Simulation summary

low-density a-InGaZnO4 model with ρ = 4.75 g·cm⁻³, O atom (bonded to 2 Ga; to 2 Ga and 1 Zn without the defect; 2.41 Å from the defect) at an O vacancy holding one H (charge -1; as H on metal; the missing O was bonded to 1 In, 2 Ga and 1 Zn; nearest metals Ga at 1.9 Å, Ga at 2.2 Å, In at 2.3 Å, Ga at 2.9 Å and Zn at 3.0 Å) | HSE06 on r2SCAN geometries (remark: such values missed their lab check; a learned potential made the glass; metals trap two of the electrons, and in HSE06 such forms are almost never as stable as charge +1) | NQCC C_Q for ¹⁷O -5.82 MHz